r2SCAN+rVV10 predicts that a loss peak (mostly the antisymmetric Si-O stretch of O bonded to two Si) in the infrared difference spectrum (after less before, reacting groups only, field normal to the surface, 20 cm-1 line width) of the step O-SiMe3* + Si2Cl6 → O-Si(SiCl3)Cl2* + SiMe3Cl (earlier: SiMe3(NMe2) binds at O-H and loses NMe2 as HNMe2; SiCl3 = trichlorosilyl) on (101)-oriented alpha-cristobalite SiO₂ with 4.9 Q3 Si-OH surface sites per nm² (1.6 nm² cell) (remark: not checked against measurements; the product may have lower forms) has an infrared intensity lost (per cell, as that of one line of the same height) of 370 km/mol.